Calculated properties

Y2CoNiC [P4/mmm] was studied in DFT (r2SCAN), where its formation energy per atom equals -0.29 eV per atom.